Simulation summary

Compound; Space group; Method; Plasma frequency ω_p [eV]; RMS Fermi velocity [×10⁵ m/s]; λ × ρ_0 [×10⁻¹⁶ Ω m²]; Minimum plasma frequency [eV]; Highest plasma frequency ω_p in any direction [eV]; Best-axis ρλ [×10⁻¹⁶ Ω m²]
orthorhombic Pt₅CuZn₆; Cmmm; DFT-r2SCAN; 6.61; 10.2; 12.2; 5.80; 7.88; 9.04
orthorhombic Hf₂Rh₂Al; Immm; DFT-r2SCAN; 4.27; 4.10; 13.3; 2.93; 5.62; 8.53